Calculated properties

[SevenNet-0 (machine-learned potential)] WMoTe4 (tungsten molybdenum telluride) [P-6m2], neutral molybdenum-on-tungsten antisite (Mo_W), vs. pure elements, 24 atoms/cell (remark: doubtful: it includes the strain energy of another functional's geometry): formation energy = -0.53 eV